DFT results

Task: estimate the r²SCAN result for HoTiSi (P4/nmm) (remark: 4f moments left out).
Answer: total magnetic moment per atom 0.15 μ_B/atom

Q: What does r2SCAN+D4 give for BiXeF9 (P1)?
A: The theoretical lowest direct bandgap is 2.80 eV.